DFT results

Hf on Si's site next to a vacancy of O in alpha-quartz SiO2 in P3221 (net spin 0 μB at charge +2 and 1 μB at charge +1, in a metastable form at charge +1) was studied in r²SCAN (remark: it has rearranged away from the named sites; one charge is never the lowest (negative U); an unsure charge correction; one vibration describes it poorly; from an extrapolated curve; such values missed their lab check), where its HR factor, q = +1, starting at the q = +2 geometry equals 98. Within DD-r²SCAN, the point defect Se(N) in β-silicon nitride in #176 (3-fold Si-coordinated N site, mean distance 1.74 Å, total magnetic moment 1 μB for q = -2 and 0 μB for q = -3) (remark: it has rearranged away from the named sites; one charge is never the lowest (negative U); one vibration describes it poorly; such values missed their lab check) is found to have a HR factor, q = -2, starting at the q = -3 geometry of 45, a ħΩ (charge -2, -2/-3 configuration coordinate) of 30 meV, a HR factor, q = -3, starting at the q = -2 geometry of 30, a ħΩ (charge -3, -2/-3 configuration coordinate) of 31 meV and a PL band width W(0 K) for hole capture by the -3 state of 0.47 eV. Within r²SCAN, the point defect O(i) in monoclinic hafnium oxide (total magnetization (μB): 0 for q = 0, 1 for q = -1) (remark: a lower electronic state was found; one charge is never the lowest (negative U); one vibration describes it poorly; such values missed their lab check) is found to have a HR factor, q = 0, starting at the q = -1 geometry of 62, a ħΩ (charge 0, 0/-1 configuration coordinate) of 33 meV and a ħΩ (charge -1, 0/-1 configuration coordinate) of 25 meV. The point defect V(Si) in silicon (Si) (total magnetization (μB): 1 for q = -1, 0 for q = -2) was studied in HSE (remark: the spin is unsure; one vibration describes it poorly; such values missed their lab check), where its HR factor, q = -1, starting at the q = -2 geometry equals 15, its ħΩ (charge -1, -1/-2 configuration coordinate) equals 15 meV, its HR factor, q = -2, starting at the q = -1 geometry equals 21, its ħΩ (charge -2, -1/-2 configuration coordinate) equals 19 meV and its PL band width W(0 K) for hole capture by the -2 state equals 0.04 eV. S on O's site in alpha-Al2O3 in R-3c (net spin 0 μB at charge +2 and 1 μB at charge +1) was studied in HISS (remark: one charge is never the lowest (negative U); a lower electronic state was found; one vibration describes it poorly; such values missed their lab check), where its HR factor, q = +2, starting at the q = +1 geometry equals 34, its ħΩ (charge +2, +2/+1 configuration coordinate) equals 81 meV, its HR factor, q = +1, starting at the q = +2 geometry equals 87, its ħΩ (charge +1, +2/+1 configuration coordinate) equals 40 meV and its FWHM at 0 K of the luminescence from electron capture by a centre of charge +2 equals 0.97 eV. Within HSE, Sn on Ga's site next to interstitial H in InGaZnO4 in P2/m (with its cations ordered, net spin 1 μB at charge +1 and 0 μB at charge 0, in a metastable form at charge +1) (remark: one charge is never the lowest (negative U); the pair isn't bound at some charges; one vibration describes it poorly; such values missed their lab check) is found to have a HR factor, q = +1, starting at the q = 0 geometry of 39, a ħΩ (charge +1, +1/0 configuration coordinate) of 24 meV, a HR factor, q = 0, starting at the q = +1 geometry of 44 and a ħΩ (charge 0, +1/0 configuration coordinate) of 34 meV.